DFT results

compound & space group & system & method & shortest Si–N separation, defect charge +1 [Å] & Δr(Si) from the lattice site, q = +1 [Å] \\
\hline
ordered Ga$_{0.125}$Al$_{0.875}$N & Cm, monoclinic & point defect Si$_{Ga}$, alloy with an ordered atomic arrangement & DD-RSH-CAM & 1.77 & 0.00 \\